Calculated properties

hafnium zirconium oxide (HfZr3O8) (P-1), (10-2) facet, outermost layer 4 O, subsurface 2 O, from the bulk band edges
functional: HSE06 hybrid DFT
electron affinity: 1.61 eV

scandium cobalt carbide (ScCoC2) (P4/nmm), (001) facet, outermost layer ScC, subsurface C
functional: r2SCAN meta-GGA
workfunction: 3.47 eV

barium aluminum niobate (Fm-3m), vacancy on the Nb sublattice (V(Nb))
functional: r2SCAN with HSE06 band edges
PL FWHM (300 K, electron capture, initial charge -4): 0.48 eV

rubidium titanium bromide (RbTiBr3) (P-1), (001) facet, outermost layer RbBr, subsurface 2 Br, from the bulk band edges
functional: r2SCAN+U+rVV10
ionization potential (IP): 4.16 eV

lanthanum rhodium iridium germanide (La2Rh3IrGe4) (P-4m2), (100) facet, outermost layer LaRhIrGe2, subsurface LaRh2Ge2
functional: r2SCAN meta-GGA
workfunction: 4.09 eV

MgZnSe2 (Pmc21)
functional: r2SCAN+rVV10 with HSE06 band edges
Fermi-level limit for hole doping measured upward from the top of the valence band: 0.03 eV
n-type Fermi-level limit below the conduction band edge: -0.05 eV

AlPSe3S(001) surface (P1), outermost layer a half-occupied layer of P, subsurface SeS, from the bulk band edges
functional: HSE06 hybrid DFT
electron affinity: 4.28 eV

lutetium gallium sulfide (Lu5GaS9) (P-1), Zr replacing Lu (Zr(Lu)), site 2i at 0.36 0.16 0.77
functional: DD-RSH-CAM
remark: further charges may be stable
charge-state transition level (+1/0) referenced to the VBM: 2.62 eV
charge-state transition level (+1/0) under the CBM: 0.68 eV
charge-state transition level (0/−1) referenced to the VBM: 3.24 eV
charge-state transition level (0/−1) under the CBM: 0.06 eV